{"compound": "monoclinic Ir4Si5(001)/hexagonal YCuO2(10-10) contact", "method": "r2SCAN+rVV10 with HSE06 band edges", "remark": "this method failed a lab check: a barrier's change between two metals on one substrate", "n-type SBH [eV]": 1.31, "p-type SBH [eV]": 2.61}
{"compound": "trigonal SiTe2(0001)/rhombohedral CaCO3(0001) contact", "method": "r2SCAN+rVV10 with HSE06 band edges", "remark": "this method failed a lab check: a barrier's change between two metals on one substrate", "n-type SBH [eV]": 4.56, "p-type SBH [eV]": 2.58}